Computed values

SevenNet-l3i5 (machine-learned potential) predicts that GeTi<sub>3</sub>C<sub>3</sub>Sn in Pmmm has a volume of 13 Å³ per atom.
PET-MAD-S 1.6 (machine-learned potential) predicts that TiWAlC (titanium tungsten aluminum carbide) in P-3m1 has a volume of 14 Å³ per atom.
PBE gives K<sub>2</sub>OsCl<sub>5</sub>Br in I4mm (+1.5% (001) biaxial strain) a volume of 29 Å³ per atom.
PBEsol predicts that intermetallic NiCuAl<sub>2</sub> in P2/m (-1% (001) biaxial strain) has a volume of 12 Å³ per atom.